Computed values

r2SCAN+rVV10 with HSE06 band edges gives Pm-3m KMgF3(100) on Fm-3m CaS(100), fit 2 a valence band step from CaS to KMgF<sub>3</sub> of -3.98 eV and a conduction band step from CaS to KMgF<sub>3</sub> of 2.42 eV.

r2SCAN+rVV10 predicts that Fm-3m Al(110) on I-4 BAsO4(100) (remark: this method failed a lab check: work of separation) has a work of interfacial separation of 1.57 J/m².

r2SCAN+rVV10 predicts that Fm-3m NaF(100) on I-42d CuGaS2(101) has a work of interfacial separation of 0.234 J/m², a minimum interfacial distance of 2.16 Å and an interfacial dipole shift of -0.919 eV.

r2SCAN+rVV10 predicts that Al (110) deposited on BaGeF<sub>6</sub> (11-20), coincidence cell 3 has a minimum interfacial distance of 2.08 Å and an interfacial dipole shift of 0.960 eV.

r2SCAN+rVV10 predicts that Pt (100) deposited on Pt<sub>3</sub>Ge<sub>2</sub> (001), coincidence cell 2 has a work of interfacial separation of 3.53 J/m², a minimum interfacial distance of 2.41 Å and a contact potential V<sub>c</sub> of 0.882 eV.

r2SCAN+rVV10 with HSE06 band edges gives Ti (0001) on top of PbBr<sub>2</sub> (001) (remark: this method failed a lab check: a barrier's change between two metals on one substrate) an n-SBH of 0.577 eV and a p-SBH of 2.94 eV.

r2SCAN+rVV10 gives TmAu (110) deposited on ZnCr<sub>2</sub>O<sub>4</sub> (110) (remark: this method failed a lab check: work of separation) a work of interfacial separation of 3.25 J/m².

r2SCAN+rVV10 predicts that HgTh6Te5 (space group P4/mmm) has a volume per atom of 28.3 A^3/atom.

r2SCAN+rVV10 with HSE06 band edges gives MgF<sub>2</sub> (110) deposited on hexagonal Si<sub>3</sub>N<sub>4</sub> (11-20) a valence band step from Si<sub>3</sub>N<sub>4</sub> to MgF<sub>2</sub> of -1.96 eV and a conduction band step from Si<sub>3</sub>N<sub>4</sub> to MgF<sub>2</sub> of 1.88 eV.

r2SCAN+rVV10 gives 1L-WSSe/1L-PtSeS an interlayer binding energy per unit area of 16.4 meV/Å², an interface spacing of 3.44 Å and a dipole-induced potential step at the interface of -0.161 eV.

r2SCAN meta-GGA predicts that an IrOs gate on HfO<sub>2</sub> (remark: a learned potential made the glass) has a metal work function after separation from the dielectric of 4.98 eV and an unrelaxed work of adhesion of 2.14 J/m².

r2SCAN+rVV10 predicts that a Hf (0001)/wurtzite-type BeO (10−10) stack has an equilibrium interface separation d<sub>eq</sub> of 2.23 Å.

r2SCAN+rVV10 gives LiCl (100) deposited on Y<sub>3</sub>TaO<sub>7</sub> (100), coincidence cell 2 a work of interfacial separation of 0.856 J/m², a minimum interfacial distance of 1.80 Å and an interfacial dipole shift of 1.02 eV.

r2SCAN+rVV10 gives TiO<sub>2</sub> (101) (I4<sub>1</sub>/amd) deposited on cubic LaAlO<sub>3</sub> (110) a work of interfacial separation of 1.64 J/m², a minimum interfacial distance of 1.88 Å and an interfacial dipole shift of 1.00 eV.

r2SCAN meta-GGA predicts that BiGaGe<sub>6</sub>O<sub>16</sub> (space group P-1, #2) has a volume per atom of 9.9 A^3/atom.

r2SCAN+rVV10 with HSE06 band edges gives Fm-3m Pt(100) on Cm B4C(010) (remark: this method failed a lab check: a barrier's change between two metals on one substrate) an n-SBH of 2.64 eV and a p-SBH of 1.14 eV.

r2SCAN+rVV10 with HSE06 band edges gives a Pt (001)/A-type sesquioxide-type La<sub>2</sub>O<sub>3</sub> (0001) stack an n-SBH of 2.98 eV.

r2SCAN meta-GGA predicts that Si<sub>2</sub>H<sub>2</sub>Se<sub>3</sub> (space group P6<sub>1</sub>, #169) has a ΔH<sub>f</sub> of -0.34 eV per atom.

r2SCAN meta-GGA gives Zn<sub>2</sub>SnGeN<sub>4</sub> (space group Pmn2<sub>1</sub>, #31) a magnetic moment per atom of 0.00 μ_B/atom.

r2SCAN meta-GGA gives a GaTi gate on Al<sub>2</sub>O<sub>3</sub> (remark: a learned potential made the glass; this method failed a lab check: effective work function on HfO₂) an effective work function of 4.04 eV.

r2SCAN meta-GGA predicts that the Zr<sub>5</sub>Si<sub>3</sub>/In<sub>2</sub>AsP (001) interface has an interface energy per unit area of -0.197 J/m².

r2SCAN+rVV10 gives Pbam Y4C5(110) on Fm-3m NaH(100) a minimum interfacial distance of 2.21 Å and an interfacial dipole shift of 2.15 eV.

r2SCAN+rVV10 with HSE06 band edges gives a Ta (110)/A-type sesquioxide-type La<sub>2</sub>O<sub>3</sub> (0001) stack an n-SBH of 1.09 eV.

r2SCAN+rVV10 gives NdSe (100) deposited on GaAs (100) a minimum interfacial distance of 2.72 Å and an interfacial dipole shift of -1.72 eV.